{"compound": "Nb5Si2P", "space_group": "Fmmm", "system": "neutral niobium vacancy (4-fold site), supercell size: 32 atoms, reference: pure elements", "method": "r2SCAN", "energy of formation [eV]": 1.94}
{"compound": "Mg7Au", "space_group": "Fm-3m", "system": "neutral oxygen interstitial, 64-atom supercell, Au-rich conditions", "method": "PBEsol", "remark": "doubtful", "energy of formation [eV]": -4.71}